DFT results

## Pb2HfZrO6 (I4/m)
DFT-PBE results
CBM effective mass: 0.31 m_0

## MgHgSeTe (Pmm2)
DFT-r2SCAN results
remark: doubtful: it includes the strain energy of another functional's geometry
ΔHf: -0.7 eV per atom

## trigonal AlInPSb (P3m1)
DFT-PBEsol results
remark: without LO-TO splitting
ω_max(Γ): 404 cm⁻¹

## Sr2NbSnO6 (Fm-3m)
DFT-PBE results
ΔHf: -2.4 eV per atom